According to rev-vdW-DF2//r2SCAN+rVV10, the reaction [C5H7O2]* + Ru(C6H6)(chd) → [C5H7O2]Ru(C6H6)* + chd (Ru(C6H6)(chd) = (benzene)(1,3-cyclohexadiene)ruthenium) at a full inhibitor layer of acetylacetone (enol) (bound by Hacac → C5H7O2* + ½ H2; 2.5 per nm²) on clean Ru(0001) surface (1.57 nm² periodic slab model) (remark: not checked against measurements) has a reaction energy from the separated reactants to the separated products of 1.99 eV.